Simulation summary

rhombohedral B₅SbAs₄ (R3m, No. 160)
functional: SCAN
directional harmonic mean hole mass ⟨1/mh*⟩⁻¹: 0.273 m0

CsCl-type CsBr (Pm-3m)
functional: TPSS
remark: doubtful
directional harmonic mean hole mass ⟨1/mh*⟩⁻¹: 1.370 m0

trigonal SnSeO (P3₁, No. 144), +1% biaxial strain in the (0001) plane
functional: DFT (PBEsol)
directional harmonic mean hole mass ⟨1/mh*⟩⁻¹: 1.356 m0
E_strain: 0.329 meV/atom
average in-plane stress (tensile positive): 0.319 GPa

tetragonal ordered Mg₀.₅Cd₀.₂₅Zn₀.₂₅Te (I4̄2m, No. 121), +2% biaxial strain in the (001) plane, other dimensions held
functional: r2SCAN meta-GGA
directional harmonic mean hole mass ⟨1/mh*⟩⁻¹: 0.344 m0
E_strain: 6.705 meV/atom
average in-plane stress (tensile positive): 1.643 GPa

Al2GeSe (I-42d), -0.8% biaxial strain in the (001) plane
functional: r2SCAN meta-GGA
directional harmonic mean hole mass ⟨1/mh*⟩⁻¹: 0.501 m0
E_strain: 1.027 meV/atom
average in-plane stress (tensile positive): -0.836 GPa

tetragonal H₄Pb₂CuO₄Br₂ (P4mm, No. 99)
functional: DFT (PBEsol)
remark: doubtful: the gap is so narrow that the bands may be inverted
directional harmonic mean hole mass ⟨1/mh*⟩⁻¹: 1.350 m0

rhombohedral ordered Zr₀.₅Ti₀.₅PdSi (R3m, No. 160), +0.8% biaxial strain in the (11-20) plane
functional: DFT (PBEsol)
directional harmonic mean hole mass ⟨1/mh*⟩⁻¹: 0.761 m0
median of the energy distribution of optical transitions: 2.571 eV
E_strain: 1.721 meV/atom
average in-plane stress (tensile positive): 2.046 GPa

monoclinic C₁₀H₂₂Cl₄Se₂Sn (C2/c, No. 15), at 2 GPa
functional: TM
remark: doubtful
directional harmonic mean hole mass ⟨1/mh*⟩⁻¹: 4.950 m0

rhombohedral LaAlO₃, +3.6% shear strain between [1-100] and [11-20]
functional: HSE06 hybrid DFT
remark: doubtful
directional harmonic mean hole mass ⟨1/mh*⟩⁻¹: 1.441 m0

cubic LiTiIrSn (F4̄3m, No. 216)
functional: r2SCAN meta-GGA
directional harmonic mean hole mass ⟨1/mh*⟩⁻¹: 0.772 m0
G_VRH: 73.82 GPa
E_Hill: 191.3 GPa
C11: 218.4 GPa
C12: 124.6 GPa

monoclinic ScY₂AlGaN₅ (Cm, No. 8)
functional: BLYP
directional harmonic mean hole mass ⟨1/mh*⟩⁻¹: 1.956 m0

CaIrO3-type MgSiO₃, +2.4% uniaxial strain along [100], other dimensions held
functional: HSE06 hybrid DFT
remark: doubtful
directional harmonic mean hole mass ⟨1/mh*⟩⁻¹: 1.167 m0

Rb3NaAu2P2 (Pm)
functional: r2SCAN meta-GGA
directional harmonic mean hole mass ⟨1/mh*⟩⁻¹: 1.502 m0

orthorhombic ordered In₀.₂Ga₀.₄Al₀.₄P (C222₁, No. 20)
functional: r2SCAN meta-GGA
directional harmonic mean hole mass ⟨1/mh*⟩⁻¹: 0.329 m0
energy per atom referenced to the I4̄m2 atomic arrangement: -4.664 meV/atom

LaFCl2 (R3m), +1.5% uniaxial strain along [1-100]
functional: DFT-LDA
remark: doubtful: the result may owe much to the strain of another method's geometry
directional harmonic mean hole mass ⟨1/mh*⟩⁻¹: 1.258 m0

tetragonal TiGeO₄ (I4₁/amd, No. 141)
functional: DFT (PBEsol)
remark: doubtful
directional harmonic mean hole mass ⟨1/mh*⟩⁻¹: 1.406 m0